{"formula": "LiZn2InSe4", "sg": "Pmn21", "xc": "HSE06", "theoretical band gap [eV]": 2.46}
{"formula": "hexagonal Ge₃Sc₃Ti₂", "sg": "P6₃/mcm", "xc": "r2SCAN", "density [g/cm³]": 5.06, "energy above competing phases [meV/atom]": 2, "cohesive energy [eV/atom]": 4.99, "states at Fermi level [per eV per atom]": 0.48}
{"formula": "Mg4Pd5Sb4", "sg": "P-43m", "case": "(110) surface", "xc": "RPBE", "remark": "on the MgPdSb side of (110), nearest to Pd", "barrier to splitting gaseous H2 in RPBE [eV]": 0.36, "transition-state energy for splitting H2 in RPBE [eV]": 0.36, "energy of H2's fragments side by side in RPBE [eV]": 0.14}
{"formula": "tetragonal AuTiW₂", "sg": "P4₂/mmc", "xc": "r2SCAN", "shear modulus [GPa]": 75, "Young's modulus [GPa]": 204}
{"formula": "trigonal As₂Cu₁₉ (0001) surface", "sg": "P3̄", "xc": "RPBE", "adsorption energy of H by RPBE [eV]": -0.13, "adsorption energy of CH3 by RPBE [eV]": 1.25, "adsorption energy of H less that of CH3 by RPBE [eV]": -1.38}
{"formula": "monoclinic NaO₄PtRh", "sg": "P2/m", "case": "spin-restricted", "xc": "r2SCAN", "theoretical band gap [eV]": 1.18}
{"formula": "monoclinic AsSe₂", "sg": "P2₁/c", "xc": "DD-r²SCANH with spin-orbit coupling", "theoretical band gap [eV]": 1.71}
{"formula": "Li18CaMg2Hf6Zr6N24", "sg": "P-3m1", "xc": "r2SCAN", "formation energy [eV per atom]": -1.41}